According to DFT-PBEsol, Zn replacing Al (ZnAl) (site 2 of 2) in Ga₂AlN₃ (P3m1) (Zn doping level: 25%) has a lattice constant a of 3.161 Å, a lattice parameter c of 15.49 Å, an average bond length at the dopant site (4 nearest neighbors) of 1.982 Å and a relative variation of the volume per atom of 0.941 %.
According to DFT-PBE, the (11-20) surface of HgZnSe2 (P3m1) (4.2 Å film) has a CBM depth below vacuum of 3.9 eV.